First-principles data

HSE06 gives SnInLa2 (P4/mmm) an average DOS within approximately ±0.2 eV of the Fermi level of 0.707 states/eV per atom and a Fermi velocity averaged over the Fermi surface of 3.553 10⁵ m/s. OFR2 predicts that Nb2CSb MAX phase has a mean atomic volume of 15.7 Å³/atom. DD-RSH-CAM predicts that mercury(II) cyanamide (P2_1/c) (-1.2% [001] uniaxial strain) has a calculated direct band gap of 4.179 eV. BEEF-vdW gives SnCaSe2 (R-3m) (remark: without LO-TO splitting) a highest-frequency Γ mode without LO–TO splitting of 187 cm-1. HSE06 predicts that PtTa3N (Pm-3m) (lattice fixed to that of V3PtN) has a frequency of the lowest Γ-point optical mode (negative values denote imaginary frequencies) of 159.9 cm-1. r2SCAN gives Al8Cu2RhTi (P422) an a of 6.196 angstrom, a c of 4.834 angstrom, a ρ of 4.418 g/cm3 and an average distance from each atom to its closest neighbor of 2.499 angstrom. r²SCAN+rVV10 gives MoCu (Pmma) an average DOS within approximately ±0.2 eV of the Fermi level of 0.683 states/eV per atom and a Fermi velocity averaged over the Fermi surface of 3.961 10⁵ m/s. N12-SX gives TiKF2Cl2 (P4/mmm) a net spin moment of 0.17 μ_B/atom. PBEsol gives MoW4Nb (C2/m) (P = 6 GPa) (remark: without LO-TO splitting) a highest-frequency Γ mode without LO–TO splitting of 281 cm-1. SevenNet-l3i5 (machine-learned potential) predicts that Zn4MgSe2Te3 (I-4m2) (-2.4% [001] uniaxial strain) has a mean atomic volume of 27.8 Å³/atom. HSE06 gives Ag8TiZrSc2 (I4/mmm) a net spin moment of 0.11 μ_B/atom. PBEsol gives OsCs2O2F4 (C2/m) a Debye temperature (elastic) of 170.0 K. MS2 gives GaTlF4 (P4/mmm) a calculated direct band gap of 4.470 eV. MS-PBEl predicts that GaAlAu4Ba2Ge2 (C222) (remark: doubtful: it includes the strain energy of another functional's geometry) has an alloy formation enthalpy from the I-4m2 parent compounds BaAu2GaGe and BaAu2AlGe of -0.534 meV per atom. PBEsol predicts that InHfTaC (P-3m1) has a mean atomic volume of 16.2 Å³/atom. PBEsol gives Hg4ZnMgSe4Te2 (Cm) an arithmetic mean of the Voigt and Reuss shear moduli of 14.92 GPa, a Young's modulus (Voigt–Reuss–Hill average) of 40.57 GPa, a max. Γ phonon freq. (computed cell) of 258.2 cm-1, an alloy formation enthalpy from the P31m parent compounds MgZn5Se4Te2 and MgHg5Se4Te2 of -1.405 meV per atom, a Poisson's ratio from the Hill-averaged bulk and shear moduli of 0.359 and a vL (polycrystal) of 3.121 km/s. PBEsol gives InCuSb (P3m1) (lattice fixed to that of AuInSb) a calculated bandgap of 0.00 eV. PBEsol predicts that AlInP2 (R3m) ((11-20) biaxial strain, ε = +1%) has a frequency of the lowest Γ-point optical mode (negative values denote imaginary frequencies) of 47.15 cm-1. SevenNet-l3i5+D3(BJ) (machine-learned potential) gives Cs4TlCl5 (I4) an arithmetic mean of the Voigt and Reuss shear moduli of 5.20 GPa, a Young's modulus (Voigt–Reuss–Hill average) of 13.57 GPa, a C11 of 28.24 GPa, a C12 of 6.44 GPa, a C13 of 1.55 GPa and a C33 of 28.58 GPa. r²SCAN+rVV10 predicts that Ti2SSeTe2 (P3m1) has an enthalpy of formation of -1.15 eV atom⁻¹. SevenNet-l3i5 (machine-learned potential) predicts that PdBa2O4 (Cmmm) (remark: without LO-TO splitting) has a highest-frequency Γ mode without LO–TO splitting of 445 cm-1. SCAN+rVV10 predicts that Mg2ZnCd3Se4Te2 (Cm) (remark: doubtful: it includes the strain energy of another functional's geometry) has an enthalpy of formation of -0.76 eV atom⁻¹. r2SCAN predicts that Ti6VMoC4 (R3m) has an enthalpy of formation of -0.67 eV atom⁻¹. PET-MAD-S 1.6 (machine-learned potential) gives Ba4Se3Te (Pmmm) an arithmetic mean of the Voigt and Reuss shear moduli of 22.80 GPa, a Young's modulus (Voigt–Reuss–Hill average) of 56.67 GPa, a Poisson's ratio from the Hill-averaged bulk and shear moduli of 0.243, a vL (polycrystal) of 3.680 km/s, a polycrystalline shear wave velocity of 2.144 km/s and a Debye temperature (elastic) of 210.2 K.